Calculated properties

Compound & Space group & Case & Method & Remark & Result \\
\hline
tetragonal Al$_2$Cu & I4/mcm, tetragonal & C_i-F_i defect pair, θ phase structure, 96-site supercell, 3.10 Å apart, sharing no host neighbours, C beside 4 Al, F beside 2 Al & r2SCAN meta-GGA & leaves out electrons at density maxima between the atoms & net Bader charge of carbon -2.59 e; net Bader charge of fluorine -1.02 e \\
amorphous In-Zn oxide (In:Zn = 5:1) & - & O atom (bonded to 3 In; to 4 In without the defect; 3.40 Å from the defect) at interstitial H (charge -1; as a hydroxyl; nearest metals In at 2.5 Å, In at 2.5 Å, In at 2.6 Å, In at 2.9 Å and In at 2.9 Å) & HSE06 on r2SCAN geometries & such values missed their lab check; a learned potential made the glass; the structure isn't a minimum in HSE06; it may ionize in a larger cell; metals trap two of the electrons, and in HSE06 such forms are almost never as stable as charge +1; includes a lasting rearrangement of the glass & ¹⁷O quadrupolar coupling constant C_Q 4.49 MHz \\
otherwise H-covered Ge(110) & - & reaction GeH3Cl(g) → GeH3* + Cl* (dissociative adsorption) at two bonded surface atoms (bare Ge and bare Ge), 1.36 nm² cell & HSE06-D3(BJ)//r2SCAN+rVV10 & not checked against measurements & pre-reaction adsorption energy, negative when bound -0.56 eV; reaction energy ΔE, separated reactants → product -2.16 eV \\
bare (110)-oriented GaP substrate & - & etch step *GaF2 + F2(g) → *GaF2-F + F (on 1 P), where F is shared with Ga (F2 splitting its F-F bond; once the site has reacted with 2 F2), 1.25 nm² cell & r2SCAN+rVV10 & the molecule first splits at other atoms; the saddle covers only a later part of the step; charges from the smooth valence density & partial charge (Bader) on the reacting gallium at the transition state 1.68 e; partial charge (Bader) on the reacting phosphorus at the transition state 0.28 e \\
SiMe2(NMe2)2 adsorbed on 4H-SiC(0001), with one H on each top Si atom & - & coverage 1.02 per nm², intact & r2SCAN+rVV10 & - & deformation energy of the surface 0.00 eV; E$_{def}$(adsorbate) 0.02 eV; interaction term of the adsorption energy, with adsorbate and surface in their deformed geometries -0.41 eV; nonlocal dispersion component of E$_{ads}$ -0.37 eV \\
Si(111) with every top Si atom bearing a single F & - & etch step (*Si)SiF3 + Br(g) → *Si• + SiBrF3(g) (Br• breaking the last Si-Si back bond; once the site has reacted with 2 F2), 1.15 nm² cell & r2SCAN+rVV10 & not checked against measurements; an adsorbed atom starts beneath the surface; without the halogen atom's spin-orbit coupling & binding energy of the reactant on the surface before reaction (negative if bound) -0.13 eV; E$_{rxn}$, isolated reactants to isolated products -2.12 eV; E(adsorbed products) − E(separated reactants) -2.54 eV \\
unmodified silver (111) & - & ordered monolayer of the amine C4H11N (R-NH2 → RNH2*, R = butyl), 3.97 molecules per nm², 2 per cell & rev-vdW-DF2 & this kind of calculation missed its lab check; not every molecule is bonded to the surface & film thickness from the topmost atom of the uncoated substrate to the topmost atom of the monolayer, ignoring hydrogen 5.5 Å \\
clean AlN (10$\bar{1}$0) & - & reaction N2H4(g) → NH2* + NH2* (dissociative adsorption; NH2 goes to the Al atom and NH2 to the N atom) at two bonded surface atoms (bare Al and bare N), 1.23 nm² cell & transition-state theory on r2SCAN+rVV10 & this method missed its lab check on barriers; a lower path may exist; a spin crossing wasn't calculated; one fragment hasn't reached its own site & log10 of the rate coefficient in s⁻¹ for crossing the barrier out of the adsorbed state at 1100 °C 10.7; log10 of the rate coefficient in s⁻¹ for crossing the barrier out of the adsorbed state at 1350 °C 11.5; log10 of the rate coefficient in s⁻¹ for crossing the barrier out of the adsorbed state at 1600 °C 12.0 \\
N dangling bond (backed by two Si) with S in place of the N near the interface of Si$_3$N$_4$ on the polar faces of GaN & - & 2.5 Å into the amorphous Si3N4 from interface 2, the N face, (000-1), of GaN against Si3N4 & HSE06 hybrid DFT & one site in one model; a metastable level; this method missed its lab check & Fermi level position above the GaN VBM where the stable charge state changes between +2 and +1 1.46 eV; Fermi level position above the GaN VBM where the stable charge state changes between +1 and 0 1.45 eV \\
gaseous P(NEtMe)2(OH) & - & name: bis(ethylmethylamino)(hydroxy)phosphine & ωB97M-V//ωB97X-D3(BJ) & not checked against measurements & IP_vert 7.86 eV; adiabatic IP 7.18 eV \\
hexagonal Ru & P6$_3$/mmc, hexagonal & Cu-Cl complex (substitutional Cu and off-center substitutional Cl on two Ru sites), 96-site supercell & PBEsol on rescaled r2SCAN geometries & not checked against measurements; may include binding to the vacancy beside Cl; only an order of magnitude, with no vibrational entropy & common logarithm of the equilibrium pair formation constant at 100 °C (pairs over the product of unbound solutes, each normalised per host atom, at infinite dilution) 5.7; common logarithm of the equilibrium pair formation constant at 400 °C (pairs over the product of unbound solutes, each normalised per host atom, at infinite dilution) 3.6 \\
hexagonal MoC & P$\bar{6}$m2, hexagonal & osmium dopant on a molybdenum site & optB86b-vdW on r2SCAN geometries & not checked against measurements & solution energy of Os relative to bulk Os and bulk Mo 0.85 eV \\